First-principles data

211 MAX phase vanadium aluminum carbide, (10-11) slab, Al termination above V by DFT (r2SCAN) → work function 4.25 eV
W<sub>3</sub>Mo (Fm-3m, No. 225), (100) slab, 2 W termination above WMo by DFT (r2SCAN) → work function 4.07 eV
DyMoB<sub>4</sub> (Pbam, No. 55), (100) slab, B (out of DyMoB) termination above B, DyMoB (out of DyMoB<sub>2</sub>) and B by DFT (r2SCAN) → work function 4.32 eV
FeTa<sub>3</sub>S<sub>6</sub> (P6<sub>3</sub>22, No. 182), (10-11) slab, S termination above Ta, S, S, Ta, S and Fe by DFT (r2SCAN) → work function 4.51 eV
erbium iron silicide (ErFe2Si2) (I4/mmm), (001) surface plane, Er-terminated, with Si beneath by DFT (r2SCAN) → work function 2.65 eV
Y<sub>3</sub>Ag<sub>2</sub>Zn<sub>9</sub> (Immm, No. 71), (011) slab, half a layer of Zn termination above Zn and YAgZn by DFT (r2SCAN) → work function 4.04 eV
Zr<sub>3</sub>Ru<sub>4</sub>In (R-3m, No. 166), (10-11) slab, half a layer of In termination above Ru by DFT (r2SCAN) → work function 3.85 eV
LaRh<sub>2</sub>Ga<sub>2</sub> (P4/nmm, No. 129), (001) slab, La termination above Rh by DFT (r2SCAN) → work function 2.23 eV
Cu<sub>6</sub>GaO<sub>8</sub> (Fm-3m, No. 225), (111) slab, 3 O termination above Cu<sub>3</sub>Ga by DFT (r2SCAN) → work function 6.21 eV
ScAu<sub>3</sub> (Pmmn, No. 59), (001) slab, 2 Au termination above ScAu by DFT (r2SCAN) → work function 4.45 eV
Nb<sub>2</sub>GeSiSb<sub>2</sub> (P-4m2, No. 115), (100) slab, NbSiSb termination above NbGeSb by DFT (r2SCAN) → work function 4.36 eV
dysprosium palladium silicide (DyPd2Si2) (I4/mmm), (001) surface plane, Dy-terminated, with Si beneath by DFT (r2SCAN) → work function 2.90 eV